{"formula": "aqueous [Ce(NCS)(H2O)7]²⁺", "case": "dodecahedral, doublet, ligand bound by 1 N; ligand, in any protonation state: thiocyanate", "xc": "ωB97M-V/SMD//B3LYP-D4 with no outer waters", "Wiberg bond order of the Ce–N bond to the ligand": 0.46, "minimum cerium–water Wiberg bond index": 0.29, "greatest Ce–Ow Wiberg index among the water ligands": 0.32}
{"formula": "low-cristobalite SiO2(101) carrying 4.9 single (Q³) SiOH groups per 100 Å²", "case": "reaction O-BCl2* + H2 → O-BHCl* + HCl (co-reactant's ligand exchange; following O-H* + BCl3 → O-BCl2* + HCl; the grafted B is bonded to one O of the surface), 1.63 nm² supercell", "xc": "transition-state theory on HSE06-D3(BJ)//r2SCAN+rVV10", "remark": "r2SCAN+rVV10 missed its lab check on barriers", "common logarithm of the reaction rate in s⁻¹ per open site under 1 Torr of reactant gas at 100 °C": -17.0, "common logarithm of the reaction rate in s⁻¹ per open site under 1 Torr of reactant gas at 200 °C": -12.6, "common logarithm of the reaction rate in s⁻¹ per open site under 1 Torr of reactant gas at 300 °C": -9.8, "common logarithm of the reaction rate in s⁻¹ per open site under 1 Torr of reactant gas at 400 °C": -7.7}
{"formula": "180°-twisted CaI2 bilayer with AbC AcB stacking", "case": "stacking written from the bottom layer up, anion sites capitalized", "xc": "rev-vdW-DF2", "remark": "not checked against measurements", "electrostatic potential jump from the vacuum below to the vacuum above [mV]": -5.6, "ω_shear (rigid layers) [cm⁻¹]": 12.3, "wavenumber of the rigid-layer breathing mode [cm⁻¹]": 24.4, "V_top − V_bottom (mean electrostatic potential at each layer's atoms) [mV]": -6.6}
{"formula": "interstitial B near the a-Al2O3/a-InGa3Zn2O8 interface", "case": "1.4 Å into the amorphous InGa3Zn2O8 from interface 2, bonded to 4 O at charge +3, bonded to 1 Ga + 2 O at charge +1, Fermi level at the VBM of amorphous InGa3Zn2O8, against α-rhombohedral B", "xc": "HSE06", "remark": "one site in one model; includes a wider rearrangement of the stack; not checked against measurements", "E_form(q = +2) [eV]": -5.06}
{"formula": "dissociation of adsorbed (CH3)2NNH2 into adsorbed CH3N(CH2)NH2 and H on C6H6-precovered Mo(110) (1.7 C6H6 per nm²)", "case": "surface cell area 1.75 nm²", "xc": "optB88-vdW//rev-vdW-DF2", "remark": "the same calculation in rev-vdW-DF2 missed its lab check on clean surfaces' barriers", "activation energy from the adsorbed reactant [eV]": 0.46}
{"formula": "BN", "sg": "F-43m, no. 216", "case": "C(N)-O(N) pair, charge +1, C1 but nearly Cs symmetry, atom: the defect's C, with 4 B as neighbours", "xc": "r2SCAN", "on-site IFC along the stiffest principal axis (rest of the lattice fixed) [eV/Å²]": 43.5, "self-force constant along the middle principal axis with the rest of the lattice frozen [eV/Å²]": 34.4, "minimum principal value of the onsite force-constant tensor Φii (all other atoms clamped) [eV/Å²]": 25.6}
{"formula": "HfO2", "sg": "Pca21", "case": "Si on Hf's site next to Zr on Hf's site, charge +1, spin 1/2, about C1 symmetry, nucleus: O with 1 Si at 1.87 Å and 2 Hf at 2.10 to 2.23 Å, 2.22 Å from the atom with the most spin", "xc": "DD-PBE0 on HSE06 geometries", "remark": "the electron may be partly the host's own", "isotropic ¹⁷O hyperfine constant A_iso [MHz]": -49.8, "¹⁷O anisotropic hfi parameter (A∥ − a)/2 [MHz]": -44.5, "¹⁷O CQ [MHz]": -3.36, "net unpaired spin inside the atomic Voronoi polyhedron [electrons]": 0.265}
{"formula": "solid Zr2(C8H13O3)2(OiPr)6 (C8H13O3 has SMILES CC([O-])=CC(=O)OC(C)(C)C)", "case": "molecular crystal, sp. gr. P-1, Z(primitive) = 2", "xc": "rev-vdW-DF2", "remark": "this method missed its lab check on differences between like compounds; melting and decomposition are ignored; this method overstates metal-organics' vapor pressures, on average over tenfold; a very soft mode may overstate the entropy and pressure; this functional's sublimation energies depend on the pseudopotentials", "decimal logarithm of the saturated vapour pressure in Pa at 125 °C": -0.8, "decimal logarithm of the saturated vapour pressure in Pa at 175 °C": 1.8}
{"formula": "aqueous Si(OSiH3)F2-OSiH3 + F⁻ reaction (Si–O cleavage, SiO2 cluster model)", "case": "6 extra explicit H2O, [etchant] = 1 M, associative pathway", "xc": "ωB97M-V/SMD//B3LYP-D4", "remark": "this method missed its lab check; in ωB97M-V/SMD it lies below a neighboring minimum, so is no barrier from that side", "Gibbs free energy of the first transition state (Si-F bond formation) relative to the separated reactants at 25 °C [kJ mol⁻¹]": 9.3}
{"formula": "Al2O3(0001) (α phase, hydroxylated, terminal OH: 5.1 nm⁻², bridging OH: 5.1 nm⁻²)", "case": "C atom (bonded to H, N and C; one of 2 alike) of intact adsorbed pyridine, 0.73 nm⁻² coverage", "xc": "r2SCAN ΔSCF on r2SCAN+rVV10 geometries", "remark": "not checked against measurements; a bond of the surface opens", "shift in C 1s binding energy from C bonded to H, N and C in gaseous pyridine [eV]": 0.78, "initial-state part of the C 1s shift (relative to C bonded to H, N and C in gaseous pyridine) [eV]": 1.84, "final-state (screening) part of the C 1s shift (relative to C bonded to H, N and C in gaseous pyridine) [eV]": -1.06}
{"formula": "4H-SiC", "sg": "P63mc, no. 186", "case": "Be(Si)-Ti(Si) pair, 4H polytype, charge -1, spin 1/2, on the hexagonal site of Si and the quasi-cubic site of Si, about C1 symmetry, nucleus: C with 4 Si at 1.89 to 1.90 Å, 2.96 Å from the atom with the most spin", "xc": "HSE06", "¹³C hyperfine A-tensor eigenvalue closest to zero [MHz]": 5.14, "¹³C hyperfine tensor eigenvalue with the second-largest absolute value [MHz]": 5.33, "principal ¹³C hyperfine coupling constant of largest magnitude [MHz]": 24.5, "part of the ¹³C hyperfine constant a_iso due to core-electron spin polarization [MHz]": -7.00}
{"formula": "P* on Al-terminated Al3Ti(110)", "case": "P coverage 1.4 atoms/nm², lowest-energy site", "xc": "RPBE on rescaled rev-vdW-DF2 geometries", "remark": "the same calculation in rev-vdW-DF2 missed its lab check on pure metals", "Ead of P with μ_P = E(PH3) − (3/2) E(H2) (gas-phase molecules, negative if exothermic) [eV]": -0.69}